Calculated properties

crystal	case	functional	remark	result
clean molybdenum (110) surface	reaction MoO2Cl2 → MoO2Cl* + Cl* at a full inhibitor layer of iodoethane (bound by EtI → C2H5* + I*; 2.6 per nm²), less one molecule per cell,, A = 1.54 nm² per cell	rev-vdW-DF2//r2SCAN+rVV10	not checked against measurements; the inhibitors move aside, over an unknown barrier	reaction energy (from the separated reactants to the adsorbed products) -4.48 eV
pristine TiN(100)	MoCl5 adsorbed on a full inhibitor layer of 1,3-diisopropylimidazol-2-ylidene (bound by IiPr → C9H15N2* + ½ H2; 1.7 per nm²), less one molecule per cell,, A = 1.78 nm² per cell	r2SCAN+rVV10	not checked against measurements; its electronic state is in doubt	molecular adsorption energy (negative if bound) -6.72 eV
hydroxylated h-La2O3(0001) with 10.0 OH nm⁻²	reaction [C4H9S]* + Hf(NMe2)4 → NMe2* + [C4H9S]Hf(NMe2)3 (Hf(NMe2)4 = tetrakis(dimethylamido)hafnium) at a full inhibitor layer of butanethiol (bound by BuSH + OH* → C4H9S* + H2O; 5.8 per nm²), less one molecule per cell,, 1.20 nm² periodic slab, gas held at 10 Pa	transition-state theory on optB88-vdW//r2SCAN+rVV10	not checked against measurements; from a constrained structure, not a true saddle; other bonds change too; the slab has a lower form; the surface has many forms, and lower ones may exist; with estimated vibrations	Arrhenius activation energy of the reaction from the adsorbed state (250 °C) 4.35 eV; log10 of the rate constant of the reaction from the adsorbed state in s⁻¹ (250 °C) -34.7; log10 of the reaction probability per collision (250 °C) -45.2
Si(100)-(2×1) surface with one NH2 and one H per dimer and all NH2 groups aligned on one side of the row	reaction N-H* + Hf(NEtMe)4 → N-Hf(NEtMe)3* + HNEtMe (Hf(NEtMe)4 = tetrakis(ethylmethylamido)hafnium), A = 1.18 nm² per cell	ωB97M-V//r2SCAN+rVV10	r2SCAN+rVV10 missed its lab check on barriers; crowded by its periodic images	activation barrier (from the adsorbed state) 0.41 eV; transition-state energy (relative to the separated reactants) -0.71 eV
amorphous HfO2 with a surface F density of 6.7 nm⁻²	reaction [C2H6N]* + MoCl5 → Cl* + [C2H6N]MoCl4 at a full inhibitor layer of (dimethylamino)trimethylsilane (bound by SiMe3(NMe2) + F* → C2H6N* + SiC3H9F; 2.5 per nm²), 1.19 nm² periodic slab, gas held at 10 Pa	transition-state theory on r2SCAN+rVV10	not checked against measurements; an unconfirmed saddle; one patch of a glass that a learned potential made; the slab has a lower form; with estimated vibrations	Arrhenius activation energy of the reaction from the adsorbed state (400 °C) 0.42 eV; log10 of the prefactor of the reaction from the adsorbed state in s⁻¹ (400 °C) 11.2; log10 of the rate constant of the reaction from the adsorbed state in s⁻¹ (400 °C) 8.0; log10 of the reaction probability per collision (400 °C) -2.4
bare Ru(0001)	reaction [C5H6O2]H* + Ru(acac)2(CO)2 → [C5H6O2]Ru(acac)(CO)2* + Hacac (Ru(acac)2(CO)2 = bis(acetylacetonato)dicarbonylruthenium) at a full inhibitor layer of acetylacetone (enol) (bound by Hacac → C5H7O2* + ½ H2; 2.5 per nm²), 1.57 nm² cell, gas at 10 Pa	transition-state theory on rev-vdW-DF2//r2SCAN+rVV10	not checked against measurements; an unconfirmed saddle; the separated products may be too high; with estimated vibrations	log10 of the net rate per site in s⁻¹, ignoring competing reactions (150 °C) -22.0; log10 of the net rate per site in s⁻¹, ignoring competing reactions (250 °C) -18.5; log10 of the net rate per site in s⁻¹, ignoring competing reactions (350 °C) -16.0
(0001) surface of wurtzite CoO bearing 5.7 bridging OH groups per square nanometre, representing cobalt native oxide	reaction O-H* + Ru(tmm)(CO)3 → O-Ru(CO)3(tmm·H)* (Ru(tmm)(CO)3 = tricarbonyl(trimethylenemethane)ruthenium) at a full inhibitor layer of 3-hexyne (bound by hexyne + H* → C6H11*; 2.8 per nm²), 1.40 nm² periodic slab, gas held at 10 Pa	transition-state theory on HSE06-D3(BJ)//r2SCAN+rVV10	not checked against measurements; from a constrained structure, not a true saddle; with estimated vibrations	Arrhenius activation energy of the reaction from the adsorbed state (250 °C) 3.72 eV; log10 of the rate constant of the reaction from the adsorbed state in s⁻¹ (250 °C) -22.9; log10 of the reaction probability per collision (250 °C) -38.0
α-cristobalite SiO2(101) surface with 4.9 OCH3 groups per nm²	reaction RuO4 → RuO4* (with its Ru=O added across a bond of the surface's Si, which opens), 1.63 nm² periodic slab, gas held at 10 Pa	transition-state theory on optB88-vdW//r2SCAN+rVV10	r2SCAN+rVV10 missed its lab check on sticking probabilities; with estimated vibrations	log10 of the rate constant of the reaction from the adsorbed state in s⁻¹ (250 °C) -7.0
amorphous Si3N4 with 4.3 NH2 and 4.3 NH per nm²	reaction [C6H12BO2]* + Ru(tmm)(CO)3 → [C6H12BO2]Ru(tmm)(CO)2* + CO (Ru(tmm)(CO)3 = tricarbonyl(trimethylenemethane)ruthenium) at a full inhibitor layer of pinacolborane (bound by HBpin + H* → BC6H12O2* + H2; 1.7 per nm²), less one molecule per cell,, 1.16 nm² cell, gas at 10 Pa	transition-state theory on HSE06-D3(BJ)//r2SCAN+rVV10	not checked against measurements; its edge-sharing tetrahedra may be unusually reactive; one patch of a glass that a learned potential made; the slab has a lower form; with estimated vibrations	log10 of the net rate per site in s⁻¹, ignoring competing reactions (150 °C) -15.8; log10 of the net rate per site in s⁻¹, ignoring competing reactions (250 °C) -12.8; log10 of the net rate per site in s⁻¹, ignoring competing reactions (350 °C) -10.7
clean tungsten (110) surface	reaction C6H13F3NSi* → C3H4F3* + C3H9NSi* at a full inhibitor layer of (dimethylamino)dimethyl(3,3,3-trifluoropropyl)silane (bound by SiMe2(C2H4CF3)(NMe2) → SiC6H13NF3* + CH3*; 1.3 per nm²), A = 1.48 nm² per cell	r2SCAN+rVV10	-	Bader charge of the reacting Si atom at the transition state 1.38 e; Bader charge of the reacting C atom at the transition state -0.38 e; Bader charge of the reacting N atom at the transition state -1.47 e
hydroxylated (-111) surface of monoclinic ZrO2, with 4.5 bridging OH groups per nm²	reaction O-[C3H9Si]* + MoO2Cl2 → O-MoO2Cl* + [C3H9Si]Cl at a full inhibitor layer of (dimethylamino)trimethylsilane (bound by SiMe3(NMe2) + H* → SiC3H9* + C2H7N; 3.0 per nm²), 1.33 nm² periodic slab, gas held at 10 Pa	transition-state theory on ωB97M-V//r2SCAN+rVV10	not checked against measurements; from a constrained structure, not a true saddle; the top may be a constrained point on the way into the layer; with estimated vibrations	log10 of the rate constant of the reaction from the adsorbed state in s⁻¹ (400 °C) 4.2
bare Cu(110)	reaction Ru(EtCp)2 → C14H17Ru* + H* (by C-H scission; Ru(EtCp)2 = bis(ethylcyclopentadienyl)ruthenium), 1.08 nm² cell, gas at 10 Pa	transition-state theory on r2SCAN+rVV10	this method missed its lab check on sticking probabilities; crowded by its periodic images	Arrhenius activation energy of the reaction from the adsorbed state (250 °C) 0.73 eV; log10 of the prefactor of the reaction from the adsorbed state in s⁻¹ (250 °C) 12.5; log10 of the rate constant of the reaction from the adsorbed state in s⁻¹ (250 °C) 5.4
amorphous Al2O3 with 7.2 F per nm²	methoxo(methyl)bis(methylcyclopentadienyl)hafnium adsorbed, 2.22 nm² cell	optB88-vdW//r2SCAN+rVV10	not checked against measurements; one patch of a glass that a learned potential made; the slab has a lower form	molecular adsorption energy (negative if bound) -2.35 eV
bare NiAl(110)	reaction [C4H9S]* + Ru(EtCp)2 → EtCp* + [C4H9S]Ru(EtCp) (Ru(EtCp)2 = bis(ethylcyclopentadienyl)ruthenium) at a full inhibitor layer of butanethiol (bound by BuSH → C4H9S* + ½ H2; 6.5 per nm²), 0.92 nm² cell, gas at 10 Pa	transition-state theory on r2SCAN+rVV10	not checked against measurements; a surface atom is drawn up, over an unknown barrier; an inhibitor lifts off the surface, over an unknown barrier; crowded by its periodic images; from a constrained structure, not a true saddle; the final products' energy is unknown; with estimated vibrations	log10 of the net rate per site in s⁻¹, ignoring competing reactions (150 °C) -57.2; log10 of the net rate per site in s⁻¹, ignoring competing reactions (250 °C) -46.4; log10 of the net rate per site in s⁻¹, ignoring competing reactions (350 °C) -39.0
GaN(0001) with 0.75 ML OH + 0.25 ML H2O on the surface Ga atoms	reaction O-H* + Hf(NMe2)4 → O-Hf(NMe2)3* + HNMe2 (with further changes of bonds; Hf(NMe2)4 = tetrakis(dimethylamido)hafnium), 1.05 nm² periodic slab, gas held at 10 Pa	transition-state theory on r2SCAN+rVV10	this method missed its lab check on sticking probabilities; a lower path may exist; a lower, reacted state exists; the polar slab has an unscreened field; the slab has a lower form	Arrhenius activation energy of the reaction from the adsorbed state (250 °C) 0.24 eV; log10 of the prefactor of the reaction from the adsorbed state in s⁻¹ (250 °C) 12.7; log10 of the rate constant of the reaction from the adsorbed state in s⁻¹ (250 °C) 10.4; log10 of the reaction probability per collision (250 °C) -2.6
bare TiN(100) versus amorphous SiO2 with 4.1 OH per nm²	initial uptake of tris(cyclopentadienyl)lanthanum with no inhibitor, precursor at 10 Pa	transition-state theory on optB88-vdW//r2SCAN+rVV10 (no better than guessing on published processes)	r2SCAN+rVV10 missed its lab check on sticking probabilities; first steps on ideal surfaces, not a film's selectivity; one patch of a glass that a learned potential made; the limits are for a further step that takes 1 s or no time; the slab has a lower form; this approach missed its lab check on selectivity; uptake on TiN(100) may be too high	lower limit of log10 of the uptake rate on TiN(100) over that on SiO2 (150 °C) -2.8; lower limit of log10 of the uptake rate on TiN(100) over that on SiO2 (250 °C) -3.2; lower limit of log10 of the uptake rate on TiN(100) over that on SiO2 (350 °C) -3.4; upper limit of log10 of the uptake rate on TiN(100) over that on SiO2 (150 °C) 0.0; upper limit of log10 of the uptake rate on TiN(100) over that on SiO2 (250 °C) 0.0; upper limit of log10 of the uptake rate on TiN(100) over that on SiO2 (350 °C) 0.0
clean platinum (111) surface	reaction [C5H4N]* + Ru(tmm)(CO)3 → [C5H4N]Ru(tmm)(CO)2* + CO (Ru(tmm)(CO)3 = tricarbonyl(trimethylenemethane)ruthenium) at a full inhibitor layer of pyridine (bound by pyridine → C5H4N* + ½ H2; 4.2 per nm²), 1.67 nm² periodic slab, gas held at 10 Pa	transition-state theory on optB88-vdW//r2SCAN+rVV10	not checked against measurements; a structure isn't fully relaxed; from a constrained structure, not a true saddle; other bonds change too; the final products' energy is unknown; the top may be a constrained point on the way into the layer; with estimated vibrations	log10 of the net rate per site in s⁻¹, ignoring competing reactions (150 °C) -31.1; log10 of the net rate per site in s⁻¹, ignoring competing reactions (250 °C) -25.5; log10 of the net rate per site in s⁻¹, ignoring competing reactions (350 °C) -21.7
a-TiO2 (4.1 OH/nm²)	reaction O-H* + Si(nPr)(OMe)3 → O-Si(nPr)(OMe)2* + MeOH (Si(nPr)(OMe)3 = trimethoxy(propyl)silane), 1.46 nm² periodic slab, gas held at 10 Pa	transition-state theory on HSE06-D3(BJ)//r2SCAN+rVV10	r2SCAN+rVV10 missed its lab check on sticking probabilities; one patch of a glass that a learned potential made; the saddle covers only part of the step; the saddle may be that of another motion	log10 of the rate constant of the reaction from the adsorbed state in s⁻¹ (250 °C) 6.5; log10 of the reaction probability per collision (250 °C) -0.7
clean distorted cubic-phase TaN(100)	full inhibitor layer of bis(dimethylamino)dimethylsilane (bound by SiMe2(NMe2)2 → SiC4H12N* + C2H6N*), 1.3 molecules per nm² in a 1.54 nm² surface cell	r2SCAN+rVV10	its electronic state is in doubt	work function 2.20 eV
AlN(0001), with NH2 on three in four of the top Al atoms and NH3 on the rest, carrying the product of N-H* + MoO2(acac)2 → N-MoO(OH)(acac)2*	H2 adsorbed, A = 1.00 nm² per cell	transition-state theory on optB88-vdW//r2SCAN+rVV10	not checked against measurements; the polar slab has an unscreened field; the precursor's own reaction is doubtful; the reference surface relaxed to a lower form	Arrhenius activation energy of molecular desorption (250 °C) 0.08 eV; log10 of the rate constant of molecular desorption in s⁻¹ (150 °C) 12.3; log10 of the rate constant of molecular desorption in s⁻¹ (250 °C) 12.5; log10 of the rate constant of molecular desorption in s⁻¹ (350 °C) 12.7; log10 of the rate constant of molecular desorption in s⁻¹ (450 °C) 12.7
CoSi2(111) (bare, Si-Co-Si termination)	reaction aniline → C6H6N* + H* (by C-H scission), 1.10 nm² periodic slab, gas held at 10 Pa	transition-state theory on optB88-vdW//r2SCAN+rVV10	r2SCAN+rVV10 missed its lab check on sticking probabilities; assumes that the H is carried off	log10 of the net rate per site in s⁻¹, ignoring competing reactions (150 °C) -0.8; log10 of the net rate per site in s⁻¹, ignoring competing reactions (250 °C) -1.0; log10 of the net rate per site in s⁻¹, ignoring competing reactions (350 °C) -1.1; log10 of the net rate per site in s⁻¹, ignoring competing reactions (450 °C) -1.1
Cu2O(100) with 5.6 bridging OH per nm² (a model of copper's native oxide), carrying the product of Mo(cht)(CO)3 → Mo(cht)(CO)2* + CO	reaction Mo(cht)(CO)2* + H2 → Mo(cht)(CO)(H2)* + CO, 1.43 nm² periodic slab, gas held at 10 Pa	transition-state theory on optB88-vdW//r2SCAN+rVV10	not checked against measurements; an unconfirmed saddle; the adsorbed and transition states count from slightly different forms of the surface; with estimated vibrations	log10 of the rate constant of the reaction from the adsorbed state in s⁻¹ (250 °C) -1.6
amorphous WO3 with 4.1 OH/nm² (native-oxide model for W) after O-H* + MoO2Br2 → O-MoO2Br* + HBr	reaction MoO2Br* + H2 → (MoO2Br·H2)* (with its H-H bond parted), 1.46 nm² periodic slab, gas held at 10 Pa	transition-state theory on optB88-vdW//r2SCAN+rVV10	not checked against measurements; a spin crossing wasn't calculated; one patch of a glass that a learned potential made; the path was followed in a higher electronic state; with estimated vibrations	log10 of the rate constant of the reaction from the adsorbed state in s⁻¹ (250 °C) -7.3
amorphous Ta2O5 with 4.7 OH per nm², carrying the product of O-H* + MoOF4 → O-MoOF3* + HF	reaction MoOF3* + H2 → MoHOF2* + HF, 1.27 nm² cell, gas at 10 Pa	transition-state theory on HSE06-D3(BJ)//r2SCAN+rVV10	not checked against measurements; an unconfirmed saddle; one patch of a glass that a learned potential made; the precursor's own reaction is doubtful; the slab has a lower form; with estimated vibrations	Arrhenius activation energy of the reaction from the adsorbed state (250 °C) 1.27 eV; log10 of the rate constant of the reaction from the adsorbed state in s⁻¹ (250 °C) -1.1; log10 of the reaction probability per collision (250 °C) -13.6
H-covered Co(0001) (1 ML, fcc sites)	reaction Ru(tmm)(CO)3 → Ru(tmm)(CO)2* + CO* (Ru(tmm)(CO)3 = tricarbonyl(trimethylenemethane)ruthenium), 0.84 nm² periodic slab, gas held at 10 Pa	transition-state theory on r2SCAN+rVV10	this method missed its lab check on sticking probabilities; a lower path may exist; another reaction may be faster	Arrhenius activation energy of the reaction from the adsorbed state (250 °C) 1.88 eV; log10 of the prefactor of the reaction from the adsorbed state in s⁻¹ (250 °C) 11.1; log10 of the rate constant of the reaction from the adsorbed state in s⁻¹ (250 °C) -7.0; log10 of the reverse rate constant in s⁻¹ (250 °C) 0.3; log10 of the forward rate per site in s⁻¹, ignoring the reverse reaction (250 °C) -15.7
native oxide of molybdenum, modeled as amorphous MoO3 with 4.1 OH per nm²	reaction Ru(tmm)(CO)3 → Ru(tmm)(CO)2* + CO (Ru(tmm)(CO)3 = tricarbonyl(trimethylenemethane)ruthenium) at a full inhibitor layer of bis(dimethylamino)dimethylsilane (bound by SiMe2(NMe2)2 + H* → SiC4H12N* + C2H7N; 2.0 per nm²), A = 1.46 nm² per cell	optB88-vdW//r2SCAN+rVV10	not checked against measurements; one patch of a glass that a learned potential made	reaction energy (from the separated reactants to the adsorbed products) 0.79 eV; reaction energy (from the separated reactants to the separated products) 0.93 eV
clean rhodium (111) surface	reaction MoO2Cl2 → MoO2Cl* + Cl*, 0.99 nm² periodic slab, gas held at 10 Pa	transition-state theory on r2SCAN+rVV10	this method missed its lab check on sticking probabilities; an upper limit; no saddle was found; r2SCAN+rVV10's magnetism here may be an artefact	log10 of the reaction probability per collision (250 °C) 0.0
bare C54 TiSi2(001) surface	reaction C5H4N* + H2O → pyridine + OH* at a full inhibitor layer of pyridine (bound by pyridine → C5H4N* + H*; 3.8 per nm²), 1.57 nm² periodic slab, gas held at 10 Pa	transition-state theory on optB88-vdW//r2SCAN+rVV10	r2SCAN+rVV10 missed its lab check on layers' densities and losses; other bonds change too; the slab has a lower form	log10 of the reverse rate constant in s⁻¹ (250 °C) -6.0; Arrhenius activation energy of desorption of the gaseous product (250 °C) 1.49 eV; log10 of the rate constant of desorption of the gaseous product in s⁻¹ (250 °C) 2.7
pristine TiC(100)	reaction Hf(NMe2)4 → C8H23HfN4* + H* (by C-H scission; Hf(NMe2)4 = tetrakis(dimethylamido)hafnium) at a full inhibitor layer of butanethiol (bound by BuSH → C4H9S* + H*; 2.5 per nm²), less one molecule per cell,, 1.21 nm² periodic slab, gas held at 10 Pa	transition-state theory on r2SCAN+rVV10	not checked against measurements; crowded by its periodic images; with estimated vibrations	log10 of the prefactor of the reaction from the adsorbed state in s⁻¹ (250 °C) 13.1; log10 of the rate constant of the reaction from the adsorbed state in s⁻¹ (250 °C) -8.2